Computed values

compound; functional; remark; result; measured
Fm-3m Pt(110) on F-43m BAs(110); r2SCAN+rVV10 with HSE06 band edges; this method failed a lab check: a barrier's change between two metals on one substrate; "Schottky barrier to the conduction band 1.25 eV; Schottky barrier to the valence band 0.506 eV"; -
GaAs/In0.5Ga0.5P interface, coherently strained to (001)-oriented GaAs; HSE06 + spin-orbit coupling; -; "CBO (In0.5Ga0.5P − GaAs) 0.175 eV; VBO (GaAs − In0.5Ga0.5P) 0.461 eV; calculated E_g(GaAs) 1.30 eV; calculated E_g(In0.5Ga0.5P) 1.94 eV"; "the interface of Ga0.5In0.5P with GaAs: valence band offset 262 meV (GaAs's edge is the higher, film, lattice-matched, from band gap difference of 483 meV minus measured conduction band offset, infrared intersubband absorption); the interface of GaAs with Ga0.5In0.5P: conduction band offset 137 meV (Ga0.5In0.5P's edge is the higher, composition x about 0.5, BEEM spectroscopy)"